DFT results

We ran PBEsol on HSE06 geometries on C on B's site next to a vacancy of B in BN in F-43m (charge 0, spin 1, about Cs symmetry) and found that its total net spin on boron atoms is 0.04 electrons, its total net spin on carbon atoms is 0.00 electrons and its total net spin on nitrogen atoms is 1.96 electrons.